DFT results

1. CaEuIn [Pnma]: r²SCAN formation energy -0.46 eV/atom
2. Cs<sub>15</sub>NaTa<sub>8</sub>I<sub>48</sub> [Cm]: r²SCAN+rVV10 formation energy -1.11 eV/atom
3. Sr<sub>7</sub>Al<sub>12</sub>ReO<sub>24</sub>Se<sub>2</sub> [R3m]: r²SCAN formation energy -3.04 eV/atom
4. La8Ir24Ga15Al [Cmm2]: r²SCAN formation energy -0.76 eV/atom
5. ScPtZn [Cmcm]: r²SCAN+rVV10 formation energy -1.00 eV/atom
6. La<sub>2</sub>BiO<sub>5</sub> [P2<sub>1</sub>/c]: r²SCAN formation energy -2.73 eV/atom
7. Mo8Ga41 [R-3]: r²SCAN formation energy -0.12 eV/atom
8. Sr<sub>3</sub>Pd<sub>3</sub>In [Cmcm]: r²SCAN formation energy -0.65 eV/atom
9. NaNbS<sub>2</sub> [P6<sub>3</sub>/mmc]: r²SCAN+rVV10 formation energy -1.45 eV/atom
10. Cu16Cd8Sn7SiTe32 [I-42m]: r²SCAN+rVV10 formation energy -0.24 eV/atom
11. UNi<sub>4</sub>Pt [F-43m]: r²SCAN formation energy -0.40 eV/atom
12. Sc<sub>5</sub>Ir<sub>4</sub>Ag [P4/mmm]: r²SCAN formation energy -0.97 eV/atom
13. CaPd<sub>4</sub>Sn<sub>2</sub> [P4<sub>2</sub>/mnm]: r²SCAN formation energy -0.61 eV/atom
14. LiPb<sub>2</sub>NiO<sub>6</sub> [P1]: r²SCAN formation energy -1.18 eV/atom
15. AgMo<sub>2</sub>SbO<sub>8</sub> [C2/m]: r²SCAN+rVV10 formation energy -1.73 eV/atom
16. CeSbS [P4/nmm]: r²SCAN+rVV10 formation energy -1.74 eV/atom